DFT results

| compound | space group | system | theory | remark | [001] migration barrier ΔE$_{mig}$ without zero-point vibrational energy (ZPVE) [eV] | diffusion barrier along [001] with r2SCAN zero-point correction [eV] |
|---|---|---|---|---|---|---|
| TiSi$_2$ | Cmcm | diffusion of interstitial argon, via a kick-out step in which Ar replaces a lattice Si atom | r2SCAN+rVV10 on rescaled r2SCAN geometries | not checked against measurements; the lowest interstitial has a host atom off its site, which may take a high barrier to reach; the small cell strains the interstitial, raising its energy; the small cell strains the saddle, raising its energy; one hop wasn't confirmed by a DFT saddle, so a barrier may be higher; a lower path may have been missed; reaching this path from the most stable site may cost more | 0.93 | 0.91 |